Computed values

According to r2SCAN, interstitial O near the interface of amorphous Al2O3 on amorphous InGa3Zn2O8 (1.6 Å into the amorphous InGa3Zn2O8 from interface 2, bonded to 1 O at charge +2, bonded to 2 Ga + 1 Zn at charge -2) (remark: one site in one model; the glass itself may hold the carrier; includes a wider rearrangement of the stack; the same calculation in HSE06 missed its lab check) has a defect level (0/-2) above EV of a-InGa3Zn2O8 of 0.85 eV.
At the TASK level, O vacancy with 2 added H atoms near the amorphous HfO2/amorphous InGa3Zn2O8 interface (1.4 Å into the amorphous InGa3Zn2O8 from interface 1) (remark: one site in one model; one charge is only metastable; the glass itself may hold the carrier; the passivant doesn't stay bonded at the defect; includes a wider rearrangement of the stack; the same calculation in HSE06 missed its lab check) shows a defect level (+3/+2) above EV of a-InGa3Zn2O8 of -0.50 eV.